Calculated properties

Ir incorporated on the Al sublattice in AlNTi2 in P63/mmc was studied in r²SCAN (remark: not checked against measurements), where its solution energy of Ir relative to bulk Ir and bulk Al equals -0.32 eV.

Within r²SCAN+rVV10, a lone Pt atom adsorbed on Al(111) with both in-plane lattice constants expanded by 1.5% (remark: the adatom is metastable, as it's lower once it enters or rearranges the surface) is found to have an adatom–Al bond length (shortest) at the most stable site of 2.36 angstrom, an adatom height at the lowest-energy site, relative to the outermost atom of the clean surface of 1.59 angstrom, a Bader charge at the most stable site of -1.98 e and an adatom local spin magnetic moment, magnitude, by Hirshfeld analysis at the energetically most favorable site of 0.00 μ_B.

Within RPBE + harmonic transition-state theory on rescaled r²SCAN geometries and vibrations, migration of the Cl interstitial in AlCV2 in P63/mmc ([001] direction, where diffusivity is lowest) (remark: not checked against measurements; one saddle of the network is mostly a move of host atoms, with an assumed prefactor; most of the impurity would be trapped at vacancies, so a measured diffusivity would be lower) is found to have a log₁₀[D(100 °C)/(m² s⁻¹)] of -66.5, a log₁₀[D(400 °C)/(m² s⁻¹)] of -39.3, a log₁₀[D(800 °C)/(m² s⁻¹)] of -26.7, an effective activation energy of diffusivity, −kB d(ln D)/d(1/T), at 400 °C of 4.52 eV and a log10 D0 (D0 in m²/s, T = 400 °C) of -5.4.

Within ωB97M-V/C-PCM//B3LYP-D4, the combined attack of H3PO4 and H3O⁺ on a Si(CH3)(NH2)2-NHSiH3 cluster representing SiCN with Si–N bond rupture in aqueous medium (microsolvated by 3 additional H2O, c(preassociated etchant) = 1 mol/L, associative path) (remark: this method missed its lab check; probably overstates the barrier, as another protonated group would leave first; ωB97M-V's Si-N barriers are far below those from measured etch rates) is found to have a Gibbs energy of activation at 25 °C taken as the largest increase from the reactants or any preceding minimum of 64.8 kJ mol⁻¹ and a log10 of the pseudo-first-order Eyring rate constant per bond in s⁻¹ at 25 °C and 1 mol/L preassociated etchant of 1.4.

Within LAK on r²SCAN geometries, an O atom (bonded to 3 Ga; 3.21 Å from the defect) at interstitial H (charge +1; as a hydroxyl; nearest metals Ga at 2.4 Å, Ga at 2.7 Å, Ga at 3.1 Å, Ga at 3.3 Å and Ga at 3.3 Å) in Ga2O3 with an amorphous structure (remark: such values missed their lab check; a learned potential made the glass) is found to have a C_Q (e²qQ/h) of ¹⁷O of 6.42 MHz.

Within HSE06 on r²SCAN geometries, an Rh atom inserted into amorphous Zn2SiO4 (charge state 0, averaged over the lowest-energy site in each cell) (remark: not checked against measurements; a learned potential made the glass; the glass settled further in some cells) is found to have an insertion energy relative to an isolated Rh atom of -2.07 eV.

Within harmonic transition-state theory on RPBE//rev-vdW-DF2, the reaction Rh(EtCp)(CO)2* → Rh(EtCp)(CO)* + CO* on Rh(111) precovered with 5.7 NH per nm² (periodic surface cell of 1.57 square nanometres) (remark: may be too fast, as any rise to the separated fragments isn't counted) is found to have a 200 °C forward rate constant, log10(k/s⁻¹) of 10.8, a 300 °C forward rate constant, log10(k/s⁻¹) of 11.2, a 400 °C forward rate constant, log10(k/s⁻¹) of 11.4 and a log₁₀ of the reaction probability per gas-surface collision at 300 °C, without blocking by the layer of -7.1.

the gas-phase dissociative electron attachment e⁻ + AlCl2(iPr-amd) → AlCl(iPr-amd)⁻ + Cl (iPr-amd: N,N'-diisopropylacetamidinato) was studied in B2GP-PLYP-D3(BJ)//ωB97X-D3(BJ) (remark: not checked against measurements), where its Eth (thermochemical, 0 K) equals 4.52 eV.

Within optB86b-vdW on r²SCAN geometries, In incorporated on the Si sublattice in IrSi in Pnma (remark: not checked against measurements) is found to have a solution energy of In relative to bulk In and bulk Si of 1.90 eV.

Within rev-vdW-DF2, Zn_3/m-HfO2(-111) with 2.3 terminal OH/nm² and 2.3 bridging OH/nm² (prior to any reaction with the substrate) (remark: the same calculation in r2SCAN+rVV10 missed its lab check) is found to have an energy of the heaped or upright form relative to the flat-lying form of 0.03 eV.

Within optB88-vdW//rev-vdW-DF2, the reaction AlH(CH3)Cl* → AlH(CH3)* + Cl* on Al-terminated Ni2Al3(10-11) (remark: this method puts whole depositions too far uphill) is found to have a reaction energy E_rxn, non-interacting separate adsorbates of -0.03 eV.

Within transition-state theory with Eckart tunneling on PW6B95-D3(BJ)//ωB97X-D3(BJ), the vapor-phase conversion of HfH3(CH3O) and SiH4 into HfH4 and SiH3OCH3 by exchange of ligands (remark: not checked against measurements; in ωB97M-V at 300 °C it's limited by the products' separation, so only an upper bound) is found to have a log10 rate constant (cm3 molecule-1 s-1, 100 °C, high-P limit) of -29.3, a log10 rate constant (cm3 molecule-1 s-1, 200 °C, high-P limit) of -25.0, a log10 rate constant (cm3 molecule-1 s-1, 300 °C, high-P limit) of -22.2 and a log10 rate constant (cm3 molecule-1 s-1, 400 °C, high-P limit) of -20.2.